Simulation summary

YbLa₂S₄ (I-42d, tetragonal) | r²SCAN | formation energy -2.49 eV/atom